Computed values

an O vacancy in amorphous In-Ga-Zn oxide (In:Ga:Zn = 1:2:1), 171-atom sample no. 4, Fermi level at the conduction band minimum, against ½O2 / HSE (remark: a learned potential made the glass; not checked against measurements) / formation energy of the energetically most favourable site, charge +2: 2.05 eV / formation energy of the energetically most favourable site, charge 0: 2.67 eV
the gas-phase dissociation ZrF4(SMe2)⁺ (in loosely held pieces) → ZrF3(SMe2) + F⁺ / ωB97M-V//ωB97X-D3(BJ) (remark: not checked against measurements) / energy change on dissociation at 0 K: 15.18 eV
a-InGaZnO4 at a low density of 5.53 g/cm³, In atom (bonded to 5 O; 2.90 Å from the defect) at interstitial H (charge -1; as a hydroxyl; nearest metals Ga at 2.3 Å, Zn at 2.4 Å, Zn at 2.7 Å, Ga at 2.8 Å and In at 2.9 Å) / r²SCAN (remark: not checked against measurements; a learned potential made the glass; metals trap two of the electrons, and in HSE06 such forms are almost never as stable as charge +1; without the cell's charged background, about 0.2 eV higher per unit of positive charge; with the core hole its sign may differ) / initial-state ΔBE(In 1s) vs. the In mean in the defect-free film: 0.09 eV / In 1s BE shift (initial state only, same atom, defective minus pristine): 0.15 eV
two-atom system of uncharged Ar and Br in free space, lowest electronic state found, head-on collision, by centre-of-mass energy / scalar-relativistic PBE0 (remark: not checked against measurements) / closest-approach distance at 1 eV: 2.306 Å / closest-approach distance at 3 eV: 2.021 Å / closest-approach distance at 10 eV: 1.682 Å / closest-approach distance at 30 eV: 1.359 Å / closest-approach distance at 100 eV: 1.054 Å / closest-approach distance at 300 eV: 0.779 Å
gas-phase reaction SiCl3N(C(CH3)(NCH(CH3)2))(CH(CH3)2) → CH3CH(CH3)NC(CH3)NC(CH3)CH3 + SiHCl3 / PBE0-D3(BJ) / transition-state imaginary frequency, given as a positive number: 474 cm-1 / C-H bond length in the transition state (breaking bond): 1.682 Å / Si-N bond length in the transition state (breaking bond): 2.936 Å / Si-H separation at the saddle point for the nascent bond: 1.538 Å
ferroelectric LiTaO3, Na_Li / DD-RSH-CAM (remark: this charge state isn't settled) / nearest-neighbor Na-O distance (charge state +4): 2.12 Å / Na dopant offset from the lattice site at q = +4: 1.12 Å / nearest-neighbor Na-O distance (charge state +3): 2.12 Å / Na dopant offset from the lattice site at q = +3: 0.88 Å / nearest-neighbor Na-O distance (charge state 0): 2.17 Å / Na dopant offset from the lattice site at q = 0: 0.12 Å
Rh (Fm-3m), isolated 0.88 nm thick (111) slab, 4 atomic layers / RPBE on rescaled r²SCAN geometries (remark: not checked against measurements) / E − E_bulk per atom at 0 K: 0.361 eV/atom / effective surface energy γ_eff at 0 K (excess energy per nominal area): 1.80 J m-2
gas-phase protolysis Si(CH3)3(N(CH3)2) + HI → SiI(CH3)2(N(CH3)2) + CH4 / ωB97X-D3(BJ) / entropy of activation at 298 K with respect to the free reactants (singlet channel, 1 bar standard state): -157.5 J/(mol K) / ZPE contribution to ΔH‡ relative to the separated reactants on the singlet surface: 6.1 kJ/mol
zinc-doped TiO2 anatase (1 Zn in place of titanium and 1 vacant oxygen site in 8 formula units), lowest arrangement found, stress-free, space group Cm / GGA-PBEsol (remark: not checked against measurements) / min. optical phonon freq. at Γ (23 atoms/cell, no NAC): 40 cm-1 / Gamma-point frequency of the top optical branch (23-atom cell, nonanalytic term omitted): 908 cm-1
α-cristobalite SiO2(101) with 4.9 single silanols per nm², C atom (in C8H21HfO4; bonded to 3 H and C; C-C 1.52 Å; one of 2 alike) of reacted Hf(OEt)4 (turned into C8H21HfO4 (with H from the slab, on O)), coverage 0.61 per nm² / r²SCAN+rVV10 (remark: other products may be lower) / bond length d(C-H): 1.09 Å / perpendicular height above the outermost heavy atom of the adsorbate-free substrate: 1.5 Å
Gd,F-codoped polar orthorhombic Hf0.5Zr0.5O2 (Pca2₁) with Gd on 6.25% of cation sites and F on 3.12% of anion sites, stress-free, one quasi-random Hf15Zr15Gd2O62F2 cell / GGA-PBEsol / mean static relative permittivity at constant strain: 23.9 / static k value along the long a-axis at fixed strain: 20.9 / clamped static relative permittivity along b: 25.9 / κ along the polar axis c (static, fixed strain): 24.9
MgO (Fm-3m), Al_Mg–H_i pair, in its lowest form at each charge / DD-r²SCAN (remark: the pair may not be bound; not checked against measurements) / (2+/0) CTL above the VBM: 5.52 eV / rate of change with pressure of ET − EV for the (+2/0) level: 13 meV/GPa / linear pressure coefficient of E_CBM − ε(+2/0): 52 meV/GPa
amorphous In-Ga-Zn oxide (In:Ga:Zn = 3:1:2), In atom (bonded to 6 O; 3.88 Å from the defect) at an O vacancy (charge +2; the missing O was bonded to 2 In, 1 Ga and 1 Zn; nearest metals In at 2.1 Å, In at 2.3 Å, Ga at 2.4 Å, Zn at 2.9 Å and Ga at 3.3 Å) / r²SCAN (remark: not checked against measurements; a learned potential made the glass; includes a lasting rearrangement of the glass; without the cell's charged background, about 0.2 eV higher per unit of positive charge; with the core hole its sign may differ) / initial-state ΔBE(In 1s) vs. the In mean in the defect-free film: 0.06 eV / In 1s BE shift (initial state only, same atom, defective minus pristine): 0.06 eV
bare Ru(0001) slab, surface Ru atom (bonded to 9 Ru, and to S of the adsorbate; level with the adsorbate-free surface's top heavy atom; one of 3 alike) beside reacted COS (split into CO (on Ru) and S (on Ru)), coverage 0.99 per nm² / r²SCAN ΔSCF on r²SCAN+rVV10 geometries (remark: its lab check passed, but had no case like this; other products may be lower) / Fermi-referenced Ru 3d5/2 XPS binding energy calibrated to a single measured peak: 279.75 eV / ΔBE(Ru 3d5/2) vs. the substrate peak: -0.25 eV / initial-state contribution to the substrate-referenced ruthenium 3d5/2 binding-energy shift: -0.19 eV / Ru 3d5/2 XPS shift due to final-state effects, measured from the substrate's own peak: -0.06 eV
NH2/NH-terminated amorphous Si3N4 (4.3 NH2/nm², 4.3 NH/nm²), reaction Mo(CO)6 → MoC6O6(NH2)* (in which the surface's Si-N bond parts, with what it took from the surface in brackets) at a full inhibitor layer of 2,2,6,6-tetramethyl-3,5-heptanedione (enol) (bound by Hthd + NH2* → C11H19O2* + NH3; 1.7 per nm²), less one molecule per cell,, 1.16 nm² cell, gas at 10 Pa / transition-state theory on r²SCAN+rVV10 (remark: not checked against measurements; its edge-sharing tetrahedra may be unusually reactive; one patch of a glass that a learned potential made; the product can fall back, so it assumes a further step that takes 1 s; the reference layer relaxed to a lower form; the slab has a lower form; with estimated vibrations) / lg(r_net / s⁻¹) per site, competing pathways excluded, T = 150 °C: -12.5 / lg(r_net / s⁻¹) per site, competing pathways excluded, T = 250 °C: -10.2 / lg(r_net / s⁻¹) per site, competing pathways excluded, T = 350 °C: -9.2
gaseous BCl2(OEt), name: dichloro(ethoxy)borane / ωB97M-V//ωB97X-D3(BJ) (remark: not checked against measurements; the ion is at best metastable) / anion vertical detachment energy: 1.43 eV
Hf0.5Zr0.5O2:Sc (Pca2₁, 12.5% cation-site substitution, 3.12% of O sites vacant for charge balance), (001) film at 0% biaxial strain, one quasi-random Hf14Zr14Sc4O62 cell, single domain, axis 1 the long one and 3 along the polarization as counted from fluorite / r²SCAN+rVV10 (remark: not checked against measurements) / e31: 0.78 C/m² / e32: -1.44 C/m² / e15: 0.11 C/m² / e24: 0.81 C/m²
a-In-Zn-O (cation ratio In:Zn = 1:1), O atom (bonded to 2 In and 2 Zn; to 3 In and 1 Zn without the defect; 2.13 Å from the defect) at an O vacancy (charge +2; the missing O was bonded to 2 In and 2 Zn; nearest metals Zn at 2.1 Å, In at 2.3 Å, In at 2.5 Å, Zn at 3.0 Å and Zn at 3.1 Å) / r²SCAN (remark: not checked against measurements; a learned potential made the glass; without the cell's charged background, about 0.2 eV higher per unit of positive charge; with the core hole its sign may differ) / initial-state ΔBE(O 1s) vs. the O mean in the defect-free film: 0.27 eV / O 1s BE shift (initial state only, same atom, defective minus pristine): 0.27 eV
interstitial H in non-crystalline Ga-Zn oxide of metal ratio Ga:Zn = 1:2, 156-atom sample no. 5, Fermi level at the conduction band minimum, against ½H2 / DD-PBE0 (remark: a learned potential made the glass; not checked against measurements) / formation energy of the energetically most favourable site, charge +1: -0.06 eV / minimum formation energy across sites in the -1 charge state, excluding non-hydride configurations at -1: -0.76 eV
β-Ga2O3 (C2/m), W_Ga, on the Ga site with 6 O neighbours at a mean 2.00 Å, net spin 2 μB at charge +1 and 3 μB at charge 0 / HSE (remark: the host also self-traps holes; such energies were too low in their lab check) / classical (Franck-Condon) emission energy for radiative hole capture at charge 0: 3.04 eV
gas-phase reaction SbH2(NMe2) → SbH + HNMe2 / ωB97M-V//PBE0-D3(BJ) (remark: not checked against measurements) / heat of reaction at 298 K (ΔH, negative if exothermic): 71.3 kJ/mol / reaction free energy at 298 K and 1 bar: 30 kJ/mol / reaction free energy at 500 K and 1 bar: 2 kJ/mol / reaction free energy at 700 K and 1 bar: -25 kJ/mol
monoclinic HfO2 (P2_1/c), C_O, on the O site with 4 Hf neighbours at a mean 2.20 Å, net spin 0 μB at charge 0 and 1 μB at charge -1 / HSE (remark: one charge is never the lowest (negative U); a lower electronic state was found; the carrier changes its orbital on the way; one vibration describes it poorly; from an extrapolated curve; such barriers missed their lab check, and real ones can be far lower) / height of the crossing point above the initial-state minimum in the configuration coordinate diagram, electron capture at q = 0: 0.05 eV / Marcus activation energy for electron capture by the defect in charge state 0: 0.00 eV
bare (100) face of TiN, reaction Ru(EtCp)(dmpd) → Ru(EtCp)* + dmpd* (Ru(EtCp)(dmpd) = (2,4-dimethylpentadienyl)(ethylcyclopentadienyl)ruthenium) at a full inhibitor layer of pyridine (bound by pyridine → C5H4N* + ½ H2; 4.5 per nm²), less one molecule per cell,, 1.78 nm² cell / rev-vdW-DF2//r²SCAN+rVV10 (remark: not checked against measurements; a structure isn't fully relaxed; from a constrained structure, not a true saddle) / TS energy relative to separated reactants: 6.75 eV / increase in TS energy caused by the inhibitor, relative to the uninhibited surface, each at its best site: 6.37 eV
SiF2 on Si-terminated MnP-type RhSi(011), axes b < a < c / rev-vdW-DF2 / adsorption zero-point energy difference, adsorbed minus free state: 0.06 eV / q_ads (Bader): 0.39 e / work function shift on adsorption at 1 adsorbate per 1.58 nm²: 0.21 eV / highest harmonic vibrational frequency of the adsorbate: 842 cm-1
the gas-phase reaction Y(NEt2)3 → Y(NEt2)2 + NEt2 / a collision-limit estimate on r²SCAN-D4//PBE0-D3(BJ) (remark: not checked against measurements) / common logarithm of an upper bound on the high-pressure-limit rate constant in s⁻¹ at 200 °C: -16.1 / common logarithm of an upper bound on the high-pressure-limit rate constant in s⁻¹ at 300 °C: -9.6 / common logarithm of an upper bound on the high-pressure-limit rate constant in s⁻¹ at 400 °C: -5.0
hydroxylated monoclinic ZrO2(-111) with 4.5 bridging OH nm⁻², H2 adsorbed on a full inhibitor layer of 3-hexyne (bound by hexyne + H* → C6H11*; 3.0 per nm²), 1.33 nm² cell / r²SCAN+rVV10 (remark: this method missed its lab check on layers' densities and losses) / E_ads of the molecule (negative = bound): -0.08 eV
Co(0001), with a full layer of H in fcc hollows, band of the in-plane vibration of H bonded to three Co (the 2nd highest in wavenumber of 4 such; 19 modes per cell), 0.8 nm² cell / r²SCAN+rVV10 (remark: such values missed their lab check in r2SCAN+rVV10) / intensity-weighted mean harmonic frequency: 1085 cm-1 / harmonic vibrational frequency upon H-to-D isotopic substitution: 767 cm-1
the gas-phase dissociative ionization e⁻ + TaF5(OMe2) → TaF5⁺ + Me2O + 2 e⁻ / ωB97M-V//ωB97X-D3(BJ) (remark: not checked against measurements) / thermochemical onset at 0 K: 14.51 eV
IrAl(110) slab with Al/Ir termination carrying adsorbed Al(CH3CH(CH2)CH3)Cl2 / optB88-vdW//rev-vdW-DF2 (remark: the same calculation in rev-vdW-DF2 missed its lab check on binding energies) / ΔG of adsorption at 200 °C and a pressure of 10 Pa, harmonic adsorbate model: -0.80 eV / ΔG of adsorption at 300 °C and a pressure of 10 Pa, harmonic adsorbate model: -0.51 eV / ΔG of adsorption at 400 °C and a pressure of 10 Pa, harmonic adsorbate model: -0.23 eV
adsorbed MoO2Cl2 on Si(110):H with every surface Si site bearing one H, coverage 0.80 per nm², intact / r²SCAN+rVV10 (remark: not checked against measurements; at best metastable, as a reacted form is lower in r2SCAN+rVV10) / adsorption energy, defined as E(adsorbate/surface) − E(surface) − E(free adsorbate): -0.35 eV
CHC* → C2* + H* on the Al-terminated θ-CuAl2(001) surface / rev-vdW-DF2 (remark: this method missed its lab check; the surface itself rearranges) / reaction barrier measured from the adsorbed reactant: 0.87 eV
distorted form of the adsorbate-free c-TaN(100) surface, Si atom (in ClH2Si; bonded to 2 H and Cl, and to Ta of the surface) of reacted SiH2Cl2 (split into ClH2Si (on Ta) and Cl (on Ta)), coverage 0.65 per nm² / r²SCAN+rVV10 (remark: the thin slab distorts; the surface is metastable, as it has a lower form; other products may be lower) / bond length d(Si-H): 1.49 Å / bond length d(Si-Cl): 2.25 Å / Si–Ta(surf) bond length: 2.63 Å / perpendicular height above the outermost heavy atom of the adsorbate-free substrate: 2.0 Å